{"compound": "β-Si₃N₄(0001) with respective NH₂ and NH surface densities of 6.0 and 6.0 nm⁻²", "system": "reaction N-H* + Ti(OEt)4 → N-Ti(OEt)3* + EtOH (first ligand exchange), simulation cell of area 1.50 nm²", "method": "r2SCAN+rVV10", "final length of the Ti-N bond formed in the reaction [Å]": 1.90}